Calculations on Si hopping along O-Si⁴⁺-O at a Si(110)/SiO2 interface, model A (around 32: Si-O-Si 149° and 157°) at -0.1% strain with PET-MAD (a learned potential) yield a formation energy referenced to the atom in crystalline Si of 3.25 eV and a ΔE of the hop of 1.15 eV.
With HSE06 (CP2K, on a learned potential's structure), we obtain for P hopping along O-Si⁴⁺-O in amorphous SiO2, model D (around 128: Si-O-Si 150° and 133°) a formation energy referenced to the atom in crystalline Si of 5.95 eV and a migration barrier Em of 0.785 eV.